First-principles data

Formula; Space group; Theory; Remark; ω_max(Γ) [1/cm]
ordered Cd₀.₅Zn₀.₅Ga₃; P4/mmm; PET-OMat-S (machine-learned potential); without LO-TO splitting; 139